HSE06-D3(BJ)//r2SCAN+rVV10 predicts that the reaction Si-O-H* + LaCp3 → Si-O-La(C5H5)2* + CpH (next cycle's ligand exchange; following O-H* + SiCl4 → O-SiCl3* + HCl and then O-SiCl3* + H2O → O-SiCl2(OH)* + HCl and then O-SiCl2(OH)* + H2O → O-SiCl(OH)2* + HCl and then O-SiCl(OH)2* + H2O → O-Si(OH)3* + HCl; the grafted Si is bonded to one O of the surface) on α-cristobalite SiO$_{2}$(101) at a hydroxyl coverage of 4.9 nm⁻² (one OH per silanol Si) (lateral cell size 1.63 nm²) (remark: r2SCAN+rVV10 missed its lab check on barriers) has a ΔE‡ relative to the adsorbed reactants of 0.72 eV, a relative energy of the TS (separated reactants = 0) of -0.76 eV and a reverse activation energy relative to the adsorbed products of 0.43 eV.

transition-state theory on r2SCAN+rVV10 predicts that the etch step (*Ge)2(*GeH)GeH + NF2(g) → (*Ge)2(*GeH)Ge• + NHF2(g) (NF2• taking H) on H-terminated Ge(100)-(2×1) (one H per dimer atom) (1.28 nm² slab model) (remark: this method missed its lab check on barriers; semilocal DFT tends to lower or remove radicals' barriers) has a log10 of the reaction rate per free site in s⁻¹ from the gas phase at 1 Torr and 25 °C of 0.4, a log10 of the reaction rate per free site in s⁻¹ from the gas phase at 1 Torr and 250 °C of 1.4, a log10 of the reaction rate per free site in s⁻¹ from the gas phase at 1 Torr and 600 °C of 2.1, a log10 of the elementary-step rate constant in s⁻¹ from the adsorbed state at T = 25 °C of 8.0 and a log10 of the elementary-step rate constant in s⁻¹ from the adsorbed state at T = 250 °C of 9.6.

r2SCAN+rVV10 gives polar orthorhombic (Pca21) Hf0.5Zr0.5O2 with Gd on 12.5% of the cation sites and F on 6.25% of the anion sites (stress-free, one quasi-random Hf14Zr14Gd4O60F4 cell) (remark: not checked against measurements) an a-axis lattice parameter of 5.291 angstrom, a unit-cell edge b of 5.091 angstrom and a c-axis lattice parameter of 5.129 angstrom.

r2SCAN gives Ca-substituted m-phase Hf$_{0.75}$Zr$_{0.25}$O$_{2}$ (P21/c) with a Ca cation fraction of 3.12% and a compensating O-vacancy fraction of 1.56% (relaxed lattice parameters and positions (zero stress), one Hf$_{23}$Zr$_{8}$CaO$_{63}$ SQS, no configurational averaging) a ⟨ε^S⟩, static relative permittivity of 18.1, a lowest principal clamped static permittivity ε^S of 15.1, an intermediate principal static dielectric constant (strain-clamped) of 18.9 and a largest principal static dielectric constant at fixed strain of 20.3.

RPBE//rev-vdW-DF2 gives Si$_{2}$Cl$_{6}$/NbSi$_{2}$(10-12) (Si-terminated, Si precoverage 3.9 nm⁻²) (lateral cell area: 1.53 nm²) (remark: the same calculation in rev-vdW-DF2 missed its lab check on clean surfaces; the search may have missed a lower arrangement of the layer) an E$_{ads}$ (negative if bound) of 0.51 eV and an adsorption energy relative to that on the clean surface (positive = destabilized) of 0.08 eV.

RPBE gives diffusion of the interstitial F in bulk C54 TiSi2 (remark: the same calculation in r2SCAN missed its lab check; some host atoms leave their sites in the lowest form) an energy barrier for migration of 0.27 eV.

r2SCAN molecular dynamics gives the recoil ejection of Mo from the surface of initially clean Mo(110) surface with N at a coverage of 4.8 × 10¹⁴ cm⁻² (outward normal kick of 10.45 eV, Mo site with 10 Mo-Mo and 2 Mo-N bonds to the surface, 0.94 Å down from the uppermost atom, 0.84 nm² surface cell at 0 K, one trajectory) an instantaneous restoring force experienced by Mo at time 109.38 fs of 2.31 eV/Å, an instantaneous restoring force experienced by Mo at time 140.26 fs of 1.08 eV/Å, an instantaneous restoring force experienced by Mo at time 182.36 fs of 0.59 eV/Å and an instantaneous restoring force experienced by Mo at time 241.31 fs of 0.14 eV/Å.

r2SCAN+rVV10 gives a short-circuited Ru(0001)/ZrO$_{2}$(111)/Ru(0001) capacitor with a polar Pca2_1 film (6 cation planes thick, hcp Ru strained to fit the film, abrupt single-domain model, polarization counted from cubic fluorite, with 1/2 O removed and 1/2 F added for each outermost cation at its top interface, at the bottom electrode) (remark: this method missed its lab check; includes any change in the interface's bonding) a ferroelectric modulation of the electron barrier height (polarisation away from minus towards the electrode) of -0.28 eV and an eff. screening length of -0.033 angstrom.

r2SCAN predicts that an O atom (bonded to 4 Zn; 3.71 Å from the defect) at interstitial H (charge -1; as a hydroxyl; nearest metals Zn at 2.3 Å, Zn at 2.5 Å, Zn at 2.7 Å, In at 2.7 Å and In at 2.7 Å) in amorphous In-Zn oxide (In:Zn = 1:3) (remark: such values missed their lab check; a learned potential made the glass; it may ionize in a larger cell; metals trap two of the electrons, and in HSE06 such forms are almost never as stable as charge +1) has a ¹⁷O NMR quadrupolar coupling parameter C_Q of 3.46 MHz and an electric field gradient asymmetry parameter of 0.69.

r2SCAN predicts that an N vacancy near the interface of Si$_{3}$N$_{4}$ on the polar faces of Al$_{0.25}$Ga$_{0.75}$N (5.0 Å into a-Si$_{3}$N$_{4}$ from interface 1, where Si$_{3}$N$_{4}$ meets the metal-polar (0001) face of Al$_{0.25}$Ga$_{0.75}$N, site with 3 bonds to Si) (remark: one site in one model; one charge is only metastable; the glass itself may hold the carrier; includes a wider rearrangement of the stack; its rebonding leaves an atom further out short of a bond; the same calculation in HSE06 missed its lab check) has an ε(+3/+1) − E$_{VBM}$, Al$_{0.25}$Ga$_{0.75}$N of 0.50 eV.

HISS gives O vacancy with added S near the amorphous HfO$_{2}$/amorphous In$_{2}$O$_{3}$ interface (depth in a-In$_{2}$O$_{3}$ = 6.5 Å, relative to interface 1) (remark: one site in one model; shallow levels aren't counted; includes a wider rearrangement of the stack; a more oxidized form may be more stable) a stable defect charge at E$_{F}$ − E$_{V}$ = 0, with E$_{V}$ that of a-In$_{2}$O$_{3}$ of 3 e and an equilibrium charge state at E$_{F}$ = E$_{C}$ in a-In$_{2}$O$_{3}$ of 0.00 e.

PBEsol predicts that Si (space group P6$_{3}$/mmc) (hexagonal-diamond structure, in tension along [2-1-10], other stresses relaxed) (remark: the same calculation in r2SCAN missed its lab check) has an ideal tensile strength (ITS, first local maximum in true stress) of 17.8 GPa.

HISS gives an O vacancy near the interface of amorphous La2O3 on amorphous HfO2 (4.3 Å into the amorphous HfO2 from interface 1, at a site bonded to 3 Hf) (remark: one site in one model; the same calculation in HSE06 missed its lab check) a defect level (+1/0) above E$_{V}$ of a-La$_{2}$O$_{3}$ of 3.64 eV.

r2SCAN predicts that a Ga atom (bonded to 5 O; 3.31 Å from the defect) at an O vacancy holding one H (charge -1; as H on metal; the missing O was bonded to 3 Ga; nearest metals Ga at 1.7 Å, Ga at 1.8 Å, Ga at 2.2 Å, Zn at 2.9 Å and Ga at 3.1 Å) in amorphous oxide of Ga and Zn in the atomic ratio 2:1 (remark: not checked against measurements; a learned potential made the glass; metals trap two of the electrons; without the cell's charged background, about 0.2 eV higher per unit of positive charge; with the core hole its sign may differ) has a ΔE$_{B}$(Ga 1s, initial state) with respect to the pristine-film Ga average of 0.08 eV and a Ga 1s binding energy shift in the initial-state approximation, relative to the same atom without the defect of -0.11 eV.

HSE06 ΔSCF on r2SCAN+rVV10 geometries predicts that a surface Hf atom (bonded to 6 O, and to O of the adsorbate; 1.4 Å below the adsorbate-free surface's top heavy atom; one of 2 alike) beside reacted EtCOOH (split into C3H5O2 (on Hf) and H (on O)) on bare monoclinic HfO2(-111) (coverage 0.76 per nm²) (remark: its lab check passed, but had no case like this; other products may be lower; less sure for a transition metal in a compound) has a Hf 4f7/2 BE shift from the substrate signal of 0.01 eV.

PBEsol gives Ir/Re(0001) (single adatom) (remark: the same calculation in r2SCAN+rVV10 missed its lab check on metal adatoms) an adatom adsorption energy E$_{ads}$ (gas-phase atom as zero, negative if bound) of -7.496 eV.

r2SCAN+rVV10 predicts that the reaction Si-O + H2S → Si-SH + H-O of one molecule with one Si-O bond in PSG with a cation fraction P/(P + Si) of 1/9 (model Si$_{32}$P$_{4}$O$_{74}$) (in the reactant complex for cleavage of one typical Si–O bond (length 1.62 Å, Si–O–Si angle 141°, Si center bound to 4 O, departing O to 2 Si)) (remark: the glass is a bond-switching model) has a net atomic charge on the attacked Si (Bader) of 3.27 e, a net atomic charge of the leaving O from Bader analysis of -1.63 e, an atoms-in-molecules (AIM) net charge of the molecule's sulfur of 0.05 e and an AIM charge on the hydrogen atom being transferred of -0.05 e.

RPBE//r2SCAN+rVV10 predicts that the reaction H2(g) + Cl* → H* + HCl(g) (exchange with a surface group; the molecule's H atom bonds to the surface group's Cl atom, and the rest of the molecule stays on the surface) at a surface Ga atom on otherwise clean GaP(001)(2×4) terminated by heterodimers (H on an adjacent P atom, 2.36 nm² surface cell) (remark: not checked against measurements) has a binding energy of the reactant to the surface (negative if bound) of 0.01 eV, a ΔE from infinitely separated reactants to infinitely separated products of 0.96 eV, a reaction energy ΔE$_{r}$ before product desorption, referenced to the separated reactants of 0.92 eV and a desorption energy of the gas-phase product of 0.05 eV.

r2SCAN with semicore states gives an O atom (bonded to 3 In and 1 Ga at 1.92 to 2.40 Å) in amorphous In-Ga-Zn-O (In:Ga:Zn = 3:2:1) (quenched structure 6, no defects) (remark: such values missed their lab check; a learned potential made the glass) a ¹⁷O NMR quadrupolar coupling parameter C_Q of 3.22 MHz.

HSE06 + transition-state theory with a kT/h prefactor gives Si$_{3}$N$_{4}$/Si(001) interface with a nearby nitrogen vacancy (0.5 Å into the Si from interface 2, total charge +1, reaction: among the atoms of the N vacancy + H2, a step that breaks Si-Si and H-H and forms Si-H, Si-H and Si-H) (remark: one path at one site in one model; a more direct path may be much lower; not checked against measurements) a decadic logarithm of the forward rate constant in 1/s, corrected for zero-point energy, at 125 °C of 8.8, a decadic logarithm of the forward rate constant in 1/s, corrected for zero-point energy, at 400 °C of 10.7, a log10 k$_{r}$ (s⁻¹, ZPE-corrected, T = 125 °C) of -5.2 and a log10 k$_{r}$ (s⁻¹, ZPE-corrected, T = 400 °C) of 2.4.

LAK on r2SCAN geometries gives an O atom (bonded to 1 In and 2 Ga at 1.87 to 2.13 Å) in amorphous In-Ga-Zn-O (In:Ga:Zn = 1:4:1) (quenched structure 5, no defects) (remark: such values missed their lab check; a learned potential made the glass) a ¹⁷O NMR quadrupolar coupling parameter C_Q of 5.53 MHz.

rev-vdW-DF2 predicts that Al(N(CH3)2)2Cp adsorbed on Al-terminated D023-ZrAl3(110) has an adsorption zero-point energy difference, adsorbed minus free state of 0.07 eV, a Bader charge on the adsorbate (net) of -1.15 e, a ΔΦ$_{ads}$ at an area of 2.45 nm² per adsorbate of -0.53 eV and a highest harmonic wavenumber of the adsorbate of 3160 1/cm.

LAK on r2SCAN geometries gives the P6₃mc phase of InN with 1.39% of its indium atoms replaced by germanium (4.5×10²⁰ cm⁻³) (periodically repeated neutral dopants, lattice constants fixed at the undoped r2SCAN values, no SOC) (remark: not checked against measurements) a penetration of the Fermi level into the rigid conduction band of the undoped host filled with as many electrons of 1.178 eV and a rigid-band density of states at the Fermi level of the undoped host at the same electron concentration of 1e+21 per eV per cm³.

r2SCAN with semicore states predicts that a Zn atom (bonded to 4 O at 1.95 to 2.05 Å) in amorphous In-Ga-Zn-O (In:Ga:Zn = 1:3:6) (quenched structure 7, no defects) (remark: such values missed their lab check; a learned potential made the glass) has a ⁶⁷Zn NMR quadrupolar coupling parameter C_Q of 19.9 MHz.